According to r2SCAN meta-GGA, YNi2Zn (Pmma) has an elastic stiffness C44 of 64.3 GPa, an elastic stiffness C55 of 21.4 GPa and an elastic stiffness C66 of 70.7 GPa.